First-principles data

In2Al5P2As5 (Cm, #8), neutral phosphorus-on-indium antisite (PIn) (next to 4 As), 42-atom supercell by r2SCAN+D3(BJ) -> calculated max. energy gap near E_F 0.768 eV, calculated E_gap (HOMO-LUMO) 0.570 eV
Ba2PdCuN (P4/mmm, #123), carbon substitutional on nitrogen (CN), substitution level 1/6 by SCAN+rVV10 (remark: doubtful: it includes the strain energy of another functional's geometry) -> ΔE_sub 2.4 eV
NiGa2Al (Cmcm, #63) by PBEsol -> a-axis lattice constant 3.529 Å, b-axis lattice constant 8.613 Å, c lattice constant 7.548 Å, calculated density 6.517 g/cm³, average nearest-neighbor distance 2.456 Å, min. internuclear distance 2.450 Å
BaSrSiO4 (P21/m), neutral Sr interstitial, 56-atom cell by r2SCAN -> calculated max. energy gap near E_F 5.036 eV, calculated E_gap (HOMO-LUMO) 0.229 eV
In3Te4 (R-3m), Sb substituting for In (site 1 of 2), 1 in 12 by r2SCAN+rVV10 -> electronic density of states near the Fermi level (within about 0.4 eV) 0.264 states/eV per atom
Mg4Rh2AuCu (R-3m, #166), indium substitutional on magnesium (InMg) (14-fold site), substitution level 1/16 by PBEsol -> electronic density of states near the Fermi level (within about 0.4 eV) 0.389 states/eV per atom
Mg2Y3 (P4/mmm, #123) by MEAM (force field) -> polycrystalline shear modulus in the Voigt-Reuss-Hill approximation 21.26 GPa, Hill Young's modulus E_H 55.04 GPa, elastic stiffness constant C11 66.23 GPa, elastic stiffness constant C12 33.11 GPa, elastic stiffness constant C13 37.00 GPa, elastic stiffness constant C33 55.79 GPa
Hf4SbAs2P (P-6m2), Ag substituting for Sb, 1 in 4 by r2SCAN -> a-axis lattice constant 3.775 Å, c lattice constant 13.09 Å, average nearest-neighbor distance at the 6-coordinate dopant site 2.924 Å, ΔV_atom/V_atom -0.456 %
SbBO3 (P-1, #2) by rVV10 -> electron effective mass 1.33 mₑ
Na2CN2 (C2/m, #12) by sX-LDA -> calculated minimum vertical band gap 3.635 eV
δ-Pd2Al3 (P-3m1) by rev-vdW-DF2 -> electronic density of states near the Fermi level (within about 0.4 eV) 0.242 states/eV per atom
(010) La7Bi3N2 surface (Cmmm, #65), film 12.7 angstroms in thickness by PBEsol -> work function Φ 2.7 eV
(100) InAlO3 surface (Pnma, #62), film 5.2 angstroms in thickness by r2SCAN -> ionization energy 6.6 eV
(11-20) Nb4AgSnC2 surface (P-6m2, #187), film 6.3 angstroms in thickness by HISS -> electronic density of states near the Fermi level (within about 0.2 eV) 0.455 states/eV per atom
(010) AuNi3Sn3 surface (Cm, #8), film 6.0 angstroms in thickness by r2SCAN -> surface energy 1.2 J/m2
Sr2LuWO6 (C2/m), neutral O interstitial, 30-atom cell by HSE06 -> electronic density of states near the Fermi level (within about 0.4 eV) 0.166 states/eV per atom
(11-20) BaMgZn2Ga2 surface (P-3m1, #164), film 4.4 angstroms in thickness by r2SCAN -> work function Φ 3.7 eV
cubic Laves phase ScNi2, zinc substitutional on nickel (ZnNi), x_Zn = 25% by WC -> electronic density of states near the Fermi level (within about 0.4 eV) 0.693 states/eV per atom
(100) FePdNi4 surface (C2/m, #12), film 3.8 angstroms in thickness by PBEsol -> average nearest-neighbor distance 2.374 Å, distance between the top and bottom atomic planes of the slab 2.326 Å, min. internuclear distance 2.326 Å
(10-11) Au2Sn3 surface (R-3c, #167), film 11.7 angstroms in thickness by HSE06 -> calculated bandgap 0.0 eV
(010) In5NP3As surface (Cm, #8), film 6.1 angstroms in thickness by HISS -> ionization energy 5.8 eV
SnGe (P-6m2), neutral Cu interstitial, 36-atom cell by HSE06 -> calculated E_gap (HOMO-LUMO) 0.000 eV
(100) V3Co7 surface (C2/m, #12), film 6.2 angstroms in thickness by PBEsol (remark: doubtful) -> net spin moment 0.3 μB/atom
AgSn2Bi (Cmcm), (001) surface, 12.8 Å film by LDA (remark: doubtful: it includes the strain energy of another functional's geometry) -> surface energy 0.7 J/m2
Ga2ScIn3N6 (P1, #1) by SOGGA11 (remark: doubtful) -> harmonic average of the effective mass of holes over crystal directions 0.430 mₑ
(110) ThCl4 surface (I4_1/a, #88), film 9.1 angstroms in thickness by HSE06 -> average nearest-neighbor distance 2.709 Å, distance between the top and bottom atomic planes of the slab 10.96 Å, min. internuclear distance 2.537 Å
LaCu3Ga4 (P4/mmm, #123) by HSE06 -> electronic density of states near the Fermi level (within about 0.4 eV) 0.384 states/eV per atom
MnNiF6 (R-3), (11-20) surface, 12.4 Å film by PBEsol -> surface energy 0.9 J/m2
SbSe2 (P-3m1), sheet, 2 layers by r2SCAN+rVV10 -> electronic density of states near the Fermi level (within about 0.2 eV) 0.532 states/eV per atom
L10 AuCu (P4/mmm), (101) surface, 11.1 Å film by r2SCAN -> electronic density of states near the Fermi level (within about 0.2 eV) 0.312 states/eV per atom
(100) YZn2Ga2 surface (I4/mmm, #139), film 8.1 angstroms in thickness by PBEsol -> work function Φ 4.2 eV
(100) InAu2Sb surface (Pmmn, #59), film 8.8 angstroms in thickness by PBEsol -> surface energy 0.8 J/m2